Calculated properties

GaInAlCo<sub>4</sub>Ge (space group Pmm2) was studied in PET-OMat-S (machine-learned potential), where its transverse wave speed c<sub>T</sub> in a polycrystalline solid equals 2.476 km s⁻¹ and its Θ<sub>D</sub> (elastic) equals 353.2 K.
ordered In<sub>0.25</sub>Ga<sub>0.5</sub>Al<sub>0.25</sub>As (space group P-42m) was studied in r2SCAN meta-GGA, where its lowest ω<sub>opt</sub>(Γ) (< 0 if imaginary) equals 66.26 cm⁻¹.